DFT results

With B1WC, we obtain for the V<sub>S</sub><sup>×</sup> defect in Ba<sub>3</sub>OS<sub>2</sub> in P-3m1 (supercell of 24 atoms) (remark: doubtful: the moment doesn't fit the electron count, so bands are partly filled on this k-mesh) a theoretical max. energy gap near E<sub>F</sub> of 1.603 eV, a theoretical gap between the highest occupied and lowest unoccupied levels of 0.000 eV, a net spin magnetization integrated over the cell of 1.5 μ_B and a max. atomic spin moment m<sub>s</sub> of 0.022 μ_B. With TPSSh, we obtain for K2NiF4-type Ca2SiO4 in I4/mmm a theoretical max. energy gap near E<sub>F</sub> of 5.447 eV and a theoretical gap between the highest occupied and lowest unoccupied levels of 5.447 eV. With r2SCAN, we obtain for CoBiAsO<sub>5</sub> in P-1 a theoretical max. energy gap near E<sub>F</sub> of 1.587 eV and a theoretical gap between the highest occupied and lowest unoccupied levels of 1.587 eV. Calculations on CdZn<sub>3</sub>Se<sub>2</sub>Te<sub>2</sub> in Amm2 with r2SCAN0 yield a theoretical max. energy gap near E<sub>F</sub> of 2.470 eV and a theoretical gap between the highest occupied and lowest unoccupied levels of 2.470 eV. With HSE06, we obtain for O substituting for Cl in K3YCl6 in R-3 (1 in 24) a theoretical max. energy gap near E<sub>F</sub> of 3.417 eV, a theoretical gap between the highest occupied and lowest unoccupied levels of 3.417 eV, a net spin magnetization integrated over the cell of 1 μ_B and a max. atomic spin moment m<sub>s</sub> of 0.877 μ_B. With DD-r2SCANH, we obtain for Ba2CaUO6 in P21/c a theoretical max. energy gap near E<sub>F</sub> of 5.094 eV and a theoretical gap between the highest occupied and lowest unoccupied levels of 5.094 eV. With r2SCAN, we obtain for the In<sub>Sr</sub> defect (6-fold site) in Sr<sub>3</sub>SiO<sub>5</sub> in P4/ncc (1-in-12 replacement) (remark: doubtful) a theoretical max. energy gap near E<sub>F</sub> of 2.017 eV. With LDA, we obtain for CdZn7S6Se2 in P3m1 a theoretical max. energy gap near E<sub>F</sub> of 1.186 eV and a theoretical gap between the highest occupied and lowest unoccupied levels of 1.186 eV. With DSH, we obtain for a neutral P vacancy (site 1 of 3) in Al7P6As in Imm2 (28-atom cell) (remark: doubtful) a theoretical max. energy gap near E<sub>F</sub> of 0.640 eV, a net spin magnetization integrated over the cell of 0.000 μ_B and a max. atomic spin moment m<sub>s</sub> of 0.000 μ_B. Calculations on the Hf<sub>Sr</sub> defect in cubic perovskite SrSiO<sub>3</sub> (1-in-8 replacement) with HSE12s (remark: doubtful: the moment doesn't fit the electron count, so bands are partly filled on this k-mesh) yield a theoretical max. energy gap near E<sub>F</sub> of 3.353 eV, a theoretical gap between the highest occupied and lowest unoccupied levels of 0.000 eV, a net spin magnetization integrated over the cell of 1 μ_B and a max. atomic spin moment m<sub>s</sub> of 0.085 μ_B. Calculations on the Li<sub>i</sub><sup>×</sup> defect in RbNaIrF<sub>6</sub> in P312 (supercell of 27 atoms) with PBE0 yield a theoretical max. energy gap near E<sub>F</sub> of 3.337 eV, a theoretical gap between the highest occupied and lowest unoccupied levels of 0.650 eV, a net spin magnetization integrated over the cell of 2 μ_B and a max. atomic spin moment m<sub>s</sub> of 0.424 μ_B. Experiment gives Al0.40Ga0.60As (alloy, F-43m) a band gap of 1.92 eV (film, 296 K, band-edge photoluminescence peak energy, composition by AES). With HSE06, we obtain for the Si<sub>As</sub> defect (site 1 of 5) in Ga<sub>3</sub>Al<sub>2</sub>As<sub>5</sub> in Cm (1-in-15 replacement) a theoretical max. energy gap near E<sub>F</sub> of 1.489 eV and a theoretical gap between the highest occupied and lowest unoccupied levels of 0.000 eV. Calculations on the Al<sub>Cd</sub> defect (site 2 of 3) in Cd<sub>3</sub>Zn<sub>3</sub>Se<sub>5</sub>Te in Cm (1-in-9 replacement) with LDA yield a theoretical max. energy gap near E<sub>F</sub> of 0.640 eV and a theoretical gap between the highest occupied and lowest unoccupied levels of 0.000 eV. With HSE06, we obtain for CdHg<sub>2</sub>Zn<sub>2</sub>Se<sub>5</sub> in F222 a theoretical max. energy gap near E<sub>F</sub> of 0.943 eV and a theoretical gap between the highest occupied and lowest unoccupied levels of 0.943 eV. Calculations on the Ga<sub>Si</sub> defect in orthorhombic SiS<sub>2</sub> (1-in-12 replacement) with rVV10 yield a theoretical max. energy gap near E<sub>F</sub> of 2.393 eV and a theoretical gap between the highest occupied and lowest unoccupied levels of 0.000 eV. Calculations on S substituting for O (site 1 of 2) in CaCu2O4 in Pmna (12.5% S) with DD-PBE0 yield a theoretical max. energy gap near E<sub>F</sub> of 2.131 eV and a theoretical gap between the highest occupied and lowest unoccupied levels of 2.131 eV.